Within GGA-PBEsol, the solute Co on the (0001) surface of Ru (space group P63/mmc) (unreconstructed, with the B step (close-packed, with a triangular microfacet), on the vicinal (01-19) surface with terraces 10.5 Å wide on average, between A and B steps in turn, one Co per 8.1 Å of step, with Co attached to the step as an adatom) is found to have a vertical position with respect to the bulk-terminated step edge (positive upward) of -0.32 Å, a lateral distance from the unrelaxed step edge (positive towards the lower terrace) of 2.22 Å and a closest Co-Ru contact of 2.36 Å.
The solute Zn on the (111) surface of Cu (space group Fm-3m) (unreconstructed, with the B step (close-packed, with a triangular microfacet), on the vicinal (332) surface with terraces 11.7 Å wide, one Zn per 7.6 Å of step, with Zn in place of a step-edge Cu atom) was studied in GGA-PBEsol, where its vertical position with respect to the bulk-terminated step edge (positive upward) equals -0.06 Å, its lateral distance from the unrelaxed step edge (positive towards the lower terrace) equals -0.05 Å and its closest Zn-Cu contact equals 2.51 Å.